Computed values

rev-vdW-DF2 predicts that the neutral sulfur vacancy (V_S) (site 3 of 4) in triclinic WMoS2Se2 in P1 (24-atom cell, from the pure elements) (remark: doubtful: it includes the strain energy of another functional's geometry) has an E_f of 3.48 eV.
vdW-DF predicts that the neutral iridium vacancy (V_Ir) in cubic SrIrP in P213 (24-atom cell, from the pure elements) (remark: doubtful: it includes the strain energy of another functional's geometry) has an E_f of 1.46 eV.
LDA predicts that the neutral gallium vacancy (V_Ga) (site 1 of 3) in trigonal Ga3AlN2P2 in P3m1 (32-atom cell, from the pure elements) (remark: doubtful: it includes the strain energy of another functional's geometry) has an E_f of 1.74 eV.
LDA gives neutral selenium on the molybdenum site (Se_Mo) in hexagonal WMoSe4 in P-6m2 (24-atom cell, from the pure elements) (remark: doubtful: it includes the strain energy of another functional's geometry) an E_f of 5.24 eV.
MS2 predicts that the neutral germanium vacancy (V_Ge) in cubic SnSi3Ge4 in P-43m (32-atom cell, from the pure elements) (remark: doubtful: it includes the strain energy of another functional's geometry) has an E_f of 2.47 eV.
PBEsol predicts that the neutral cerium vacancy (V_Ce) in tetragonal CeNi2GaAs in I4mm (25-atom cell, from the pure elements) has an E_f of 4.14 eV.
MACE-MPA-0 (machine-learned potential) gives the neutral copper vacancy (V_Cu) in trigonal Cu2GaAlO4 in P-3m1 (32-atom cell, from the pure elements) an E_f of 0.70 eV.
PBE gives a neutral Se vacancy (next to 3 Hf) in HfZrSe4 in P-3m1 (24-atom cell, from the pure elements) (remark: doubtful: it includes the strain energy of another functional's geometry) an E_f of 3.59 eV.
MACE-MPA-0 (machine-learned potential) predicts that the neutral oxygen vacancy (V_O) (4-fold site) in orthorhombic SnSiO4 in Cmmm (under +1.5% of biaxial strain in the (010) plane ({110} on the underlying tetragonal axes), 24-atom cell, from the pure elements) has an E_f of 3.60 eV.
MACE-MPA-0 (machine-learned potential) predicts that the neutral tin vacancy (V_Sn) (site 1 of 2) in monoclinic Sn3SiO8 in C2/m (36-atom cell, from the pure elements) has an E_f of 10.02 eV.
r2SCAN gives a neutral C interstitial in Pt3Cd in Pm-3m (32-atom cell, Pt-rich) an E_f of 0.92 eV.
PBE predicts that the neutral phosphorus self-interstitial (P_i) in monoclinic Ga4AsPSb2 in Pm (32-atom cell, from the pure elements) has an E_f of 1.81 eV.